Simulation summary

orthorhombic Pt2GeSi(100) slab (Pmma, #51), slab thickness = 9.9 Å / LDA (VWN) / density of states within about 0.2 eV of the Fermi level: 0.192 states/eV per atom
orthorhombic Ta2W(100) slab (Fmmm, #69), slab thickness = 6.4 Å / PET-OMat-S (machine-learned potential) / surface energy: 3.05 J/m²
trigonal SrCeO3(11-20) slab (P3m1, #156), slab thickness = 7.7 Å / GGA-PBE / ionization potential: 4.27 eV
trigonal SnGeSSe3 (P3m1, #156), bismuth atom occupying a selenium lattice site (site 3 of 3), 1 out of 12 / r2SCAN+D3(BJ) / substitution energy: 0.53 eV
Ga2AlAsSb2 (P3m1), (11-20) surface, 6.4 Å film / SCAN / electron affinity: 4.74 eV
monoclinic In3GaN4(010) slab (Cm, #8), slab thickness = 7.0 Å / r²SCAN / ionization potential: 5.58 eV
tetragonal CsMnSb (P4/nmm, #129), neutral vacancy on the antimony sublattice, relative to the pure elements, supercell of 24 atoms / MACE-MPA-0 (machine-learned potential) (remark: doubtful) / defect formation energy: 2.85 eV
15R-ZnS(11-20) slab (R3m, #160), slab thickness = 5.8 Å / PET-OMAD-S+D3(BJ) (machine-learned potential) / surface energy: 0.80 J/m²
trigonal Cd2In2O5 (P-3m1, #164), free-standing 2D crystal, 1-layer slab / vdW-DF-cx / electron affinity: 6.96 eV
monoclinic GeSiO4 (P21, #4), neutral vacancy on the oxygen sublattice (site 1 of 4), periodic cell with 24 atoms / WC / calculated widest gap near the Fermi level: 3.984 eV / calculated gap between filled and empty levels: 3.984 eV
AlAs, (110) film, about 12 Å thick, with N for the outermost As / r²SCAN / mean distance to the nearest neighbour: 2.192 Å / height between the outermost atoms: 8.620 Å / distance from a replaced site to the nearest atom of the rest of the film: 1.857 Å
monoclinic Mg3Cd3SeTe5 (Cm, #8) / r²SCAN (remark: doubtful: it includes the strain energy of another functional's geometry) / energy of mixing from Cd6SeTe5 and Mg6SeTe5 in the Cm structure: 2.726 meV/atom
Li2O (Fm-3m), (111) surface, 5.3 Å film / r²SCAN / mean distance to the nearest neighbour: 1.971 Å / distance between the film's outermost nuclei: 3.917 Å / shortest distance between two atoms: 1.966 Å
cubic LuReNiAl (F-43m, #216) / GGA-PBEsol / energy of formation: -0.03 eV per atom
orthorhombic Cd3SeS2(110) slab (Cmc21, #36), slab thickness = 18.8 Å / DFT-LDA (remark: doubtful: it includes the strain energy of another functional's geometry) / surface energy: 0.45 J/m²
rock salt PbTe, neutral copper interstitial, tellurium-rich, 32 atoms/cell / GGA-PBE (remark: doubtful: it includes the strain energy of another functional's geometry) / defect formation energy: 1.01 eV